- triclinic In2GaAlSiTe4 (space group P1): strained cells' levels (r2SCAN, without spin-orbit coupling) electrons' deformation potential 2.2 eV
- HgAsP (space group P41212), temperature: 600, bands: hse06, carriers: electrons, doping: 19: strained cells' levels (r2SCAN, without spin-orbit coupling) electrons' deformation potential 5.5 eV